Calculated properties

aluminium nitride in P6$_3$mc, wurtzite, uniaxial tension along [2-1-13], all other stress components relaxed by r²SCAN -> length of the most stretched Al–N bond at 0% tensile strain 1.899 Å, length of the most stretched Al–N bond at 1% tensile strain 1.905 Å, length of the most stretched Al–N bond at 2.5% tensile strain 1.914 Å, length of the most stretched Al–N bond at 5% tensile strain 1.931 Å, length of the most stretched Al–N bond at 7.5% tensile strain 1.950 Å, length of the most stretched Al–N bond at 10% tensile strain 1.972 Å